Calculated properties

We ran HSE06+SOC on free carriers (electrons) in NaCl-type barium sulphide and found that its absolute Seebeck coefficient S(T = 300 K) at doping level N = 1e+18 cm⁻³ is -500 μV/K, its absolute Seebeck coefficient S(T = 300 K) at doping level N = 1e+19 cm⁻³ is -304 μV/K, its absolute Seebeck coefficient S(T = 300 K) at doping level N = 1e+20 cm⁻³ is -128 μV/K and its absolute Seebeck coefficient S(T = 300 K) at doping level N = 1e+21 cm⁻³ is -32 μV/K.

We ran r²SCAN+rVV10 on gray elemental selenium (temp. 300 K) and found that its lattice thermal conductivity is 2.3 W/m·K, its lattice contribution to thermal conductivity in the isotopically pure limit is 2.4 W/m·K, its κ<sub>L</sub> at 100 nm grain size is 1.9 W/m·K, its lattice thermal diffusivity is 1.6 mm²/s, its constant-volume volumetric heat capacity ρc_v is 1.48 MJ/(m³ K) and its heat-capacity-weighted anharmonic linewidth (% of frequency) is 2.5. In the lab, it shows a thermal conductivity of 2 W/(m K) (298 K).